DFT results

According to LDA, monoclinic InGaAl₂ in Pm, monoclinic (remark: doubtful: it includes the strain energy of another functional's geometry) has an alloy formation enthalpy from the Pm parent compounds GaAl and InAl of 26.58 meV/atom.
According to LDA, monoclinic In₃GaAl₄ in Pm, monoclinic (remark: doubtful: it includes the strain energy of another functional's geometry) has an alloy formation enthalpy from the Pm parent compounds GaAl and InAl of 8.232 meV/atom.